First-principles data

Compound  Symmetry  System  Method  Remark  Result
Ag3Cu7(101)  P4/mmm  8.4 Å film  DFT-r2SCAN  -  calculated band gap 0.00 eV
CaCuO2(110)  Cmmm  18.9 Å film  r²SCAN+D3(BJ)-ATM  -  density of electronic states g(E) within roughly 0.2 eV on either side of the Fermi level 0.422 states/eV per atom
YInV2O8(100)  I-4m2  7.0 Å film  DFT-PBEsol  -  electron affinity (EA) 4.80 eV
Sr2Ag4In3Al  P-4m2  -  DFT-PBEsol  -  density of electronic states g(E) within roughly 0.4 eV on either side of the Fermi level 0.496 states/eV per atom
Pt2Cu(0001)  P63/mmc  19.7 Å film  SCAN+rVV10  doubtful: it includes the strain energy of another functional's geometry  E_surf 1.42 J/m2
La2Ni3GaGe4  P-4m2  neutral Ga-on-La antisite, 30-atom cell, from the pure elements  DFT-PBEsol  -  energy of formation 3.40 eV
BeZnS2(11-20)  Cm  3.6 Å film  CHGNet 0.3.0+D3(BJ) (machine-learned potential)  -  E_surf 0.53 J/m2
Nb3TeCl7  P-3m1  -  HSE06+D3(BJ)  -  calculated band gap 1.57 eV
IrPt4Pd3  C2/m  Au_Pd defect (next to 4 Pd and 8 Pt), 1 in 12  PET-OMat-S (machine-learned potential)  -  energy of substitution 0.23 eV
ZrPd2Zn2(100)  P4/mbm  11.0 Å film  rev-vdW-DF2  -  electron work function 4.71 eV
V16ON  Cmmm  -  DFT (LDA)  -  density of electronic states g(E) within roughly 0.4 eV on either side of the Fermi level 0.997 states/eV per atom
Pd4Au3Al(100)  I4/mmm  6.1 Å film  DFT-HSE06  -  calculated band gap 0.00 eV
TaVN  P3m1  neutral Vac_N defect, 27-atom cell  HSEsol  -  density of electronic states g(E) within roughly 0.4 eV on either side of the Fermi level 0.438 states/eV per atom
BaLa4  I4/mmm  neutral Ba interstitial, 25-atom cell  DFT-r2SCAN  -  maximum host-atom displacement 0.555 Å
Ta2WVS8  Pmm2  neutral Vac_Ta defect (site 2 of 2), 24-atom cell  DFT-PBEsol  -  density of electronic states g(E) within roughly 0.4 eV on either side of the Fermi level 0.531 states/eV per atom; net μ_spin per cell 0.000 μ_B; largest atomic spin magnetic moment 0.000 μ_B
LaY2Ni4Zn2(010)  C2/m  8.2 Å film  DFT-PBEsol  -  density of electronic states g(E) within roughly 0.2 eV on either side of the Fermi level 0.864 states/eV per atom
In3Ga2P2Sb3  R3m  (11-20) surface, 6.5 Å film  DFT-HSE06  -  calculated min. direct gap 0.949 eV
RuCo2GeSi2  P4mm  -  DFT-HSE06  -  density of electronic states g(E) within roughly 0.2 eV on either side of the Fermi level 0.152 states/eV per atom; spin polarisation in the vicinity of the Fermi level 15.76 %; largest atomic spin magnetic moment 1.158 μ_B
Rb2HOCl(010)  P21/m  8.8 Å film  HSE12s  -  calculated band gap 4.88 eV
Y2Ga3Al3(0001)  R-3m  9.3 Å film  r²SCAN+rVV10  -  electron work function 3.66 eV
gamma-TiAl  -  -  DFT-PBEsol  -  density of electronic states g(E) within roughly 0.4 eV on either side of the Fermi level 0.895 states/eV per atom
La2Ni3AgSi4  P-4m2  neutral Ag_i defect, 30-atom cell  DFT-PBEsol  -  density of electronic states g(E) within roughly 0.4 eV on either side of the Fermi level 0.452 states/eV per atom
Y3Ru3Zn8  C2/m  neutral V_Y defect (12-fold site), 28-atom cell  r²SCAN+D3(BJ)  -  density of electronic states g(E) within roughly 0.4 eV on either side of the Fermi level 0.594 states/eV per atom
MgNi2Si2(100)  I4/mmm  7.6 Å film  DFT-HSE06  -  density of electronic states g(E) within roughly 0.2 eV on either side of the Fermi level 0.391 states/eV per atom
In2Ga2BAs5(11-20)  R3m  4.0 Å film  DFT-HSE06  -  ionization potential (IP) 5.70 eV
La3Y2ScO9  Cm  Ti_Y defect (site 2 of 2), 1 in 4  rMS-RPBEl  doubtful: the cell may not be fully relaxed  calculated widest band gap in the vicinity of the Fermi level 3.263 eV; calculated ε(lowest unoccupied) − ε(highest occupied) 0.170 eV
CuZnGaSe3(010)  Cm  5.9 Å film  DFT-PBEsol  -  calculated min. direct gap 1.010 eV
SrCuNiP2  I-4m2  -  SevenNet-l3i5 (machine-learned potential)  -  C44 55.54 GPa; isotropic Poisson ratio (VRH) 0.281; polycrystalline P-wave velocity 4.655 km/s; S-wave velocity of the polycrystalline material 2.567 km/s; Debye temperature (elastic) 336.9 K
SrCaAuAl(010)  Amm2  6.5 Å film  DFT-PBEsol  -  electron work function 3.07 eV
AgC4N3  Ima2  Cu_Ag defect, 1 in 4  r²SCAN+D3(BJ)  -  energy of substitution -0.58 eV
Zn5Te3Se2  C2  -  optB88-vdW  -  calculated band gap 1.13 eV
Ba2CaReO6  I4/m  -  MGGAC  -  calculated band gap 0.00 eV